DFT results

Crystal & Space group & System & Theory & Remark & Result \\
\hline
CuAl₂ & I4/mcm, tetragonal & molybdenum incorporated on the copper sublattice & RPBE + defect scattering theory & not checked against measurements & Tr(Δρ0)/(3c) (c → 0) 16.6 μΩ cm per at.% \\
decomposition of surface-bound CH₃CH₂CH₂ to surface-bound CH₃CHCH₂ and hydrogen adatom on Cu(111) & - & - & optB88-vdW//rev-vdW-DF2 & not checked against measurements & reaction energy for separately adsorbed reactants and products 0.02 eV \\
AlN & P6₃mc, hexagonal & I2-type BSF on (0001), p = 2×10²⁰ cm⁻³ & HSE06 on r2SCAN geometries & not checked against measurements & fault energy per unit area 229 mJ/m² \\
non-crystalline Ga-Zn oxide of metal composition Ga:Zn = 1:5 & - & O atom (neighbours Zn at 1.92 Å (which has 4 O), Zn at 1.93 Å (3 O), Zn at 2.00 Å (4 O), Zn at 2.03 Å (3 O); 2.46 Å from the defect) at an O vacancy holding one H (charge +1; as H on metal; the missing O was bonded to 4 Zn; nearest metals Zn at 1.7 Å, Zn at 2.1 Å, Zn at 2.7 Å, Zn at 2.7 Å and Ga at 3.2 Å) & LAK ΔSCF on r2SCAN geometries & not checked against measurements; a learned potential made the glass; without the cell's charged background, about 0.2 eV higher per unit of positive charge & O 1s XPS binding energy shift vs. the mean over O atoms in the defect-free film 0.40 eV \\